DFT results

## SrPd4Si2 in P4_2/mnm, no. 136, neutral vacant Sr site, 28-atom cell, from the pure elements
r2SCAN results
energy of formation: 2.80 eV

## Ca2Cu2Ga, (100) film, about 8 Å thick, with Ba for the outermost Ca
GAM results
density of states within about 0.2 eV of the Fermi energy: 0.689 states/eV per atom

## VNi2Al3 in P4/mmm, (110) surface, 7.8 Å film
WC results
workfunction: 4.42 eV

## Cu2TeBr6 in R-3, no. 148
HISS results
calculated Eg: 2.85 eV

## NiAgSe3(010) in C2/m, no. 12, 5.8 Å film
PBEsol results
workfunction: 5.30 eV

## WMoS2Se2 in Pmm2, no. 25, neutral vacant S site (next to 1 Mo and 2 W), 24-atom cell
r²SCAN+rVV10 results
average outward relaxation of the first-neighbor shell around the defect: -0.028 Å
largest displacement of a host atom: 0.038 Å

## MnNi5 in Cmmm, no. 65
PBEsol results
cell parameter a: 3.484 Å
lattice parameter b: 10.47 Å
c: 3.504 Å
ρ: 9.050 g/cm3
mean NN distance: 2.452 Å
minimum distance between any two atoms: 2.431 Å

## VPt2S4Te2 in C2/m, no. 12, sheet, 2 layers
PBEsol+DMFT results
largest long-lived d-shell local moment in the paramagnetic state: 1.333 μ_B
maximum instantaneous local moment of a d shell: 2.128 μ_B
quasiparticle mass renormalisation: 2.769